DFT results

| Compound | System | Theory | Remark | Reaction energy from the separated reactants to the adsorbed products [eV] |
|---|---|---|---|---|
| a-SiO2 slab with 4.1 surface OH per nm² | reaction O-H* + Mo(MeCp)(CO)2(NO) → O-Mo(CO)2(NO)* + MeCpH (Mo(MeCp)(CO)2(NO) = dicarbonyl(methylcyclopentadienyl)(nitrosyl)molybdenum) at a full inhibitor layer of (dimethylamino)trimethylsilane (bound by SiMe3(NMe2) + H* → SiC3H9* + C2H7N; 2.8 per nm²), less one molecule per cell,, 1.45 nm² supercell | ωB97M-V//r²SCAN+rVV10 | not checked against measurements; includes a rearrangement of the surface; one patch of a glass that a learned potential made; the slab has a lower form | 0.04 |